Calculated properties

At the PBEsol level, ZrSi2 (P21/m) shows a bulk modulus of 135 GPa. At the PBEsol level, orthorhombic Sn2InPd3 (Cmcm) shows a bulk modulus of 118 GPa. According to PBEsol, monoclinic AlY4Cl5 (C2/m) has a bulk modulus of 22 GPa. According to MACE-MPA-0 (machine-learned potential), hexagonal PtIrTi (P6_3/mmc) has a bulk modulus of 252 GPa. According to SevenNet-0 (machine-learned potential), trigonal In6Ni3Pd (P3m1) has a bulk modulus of 96 GPa. At the PBEsol level, monoclinic Sc2C3N6 (C2/m) shows a bulk modulus of 125 GPa. At the EAM (force field) level, orthorhombic Ni2Pt3Co (Cmmm) shows a bulk modulus of 220 GPa. According to LDA, rhombohedral TlCaTeI (R3m) has a bulk modulus of 27 GPa.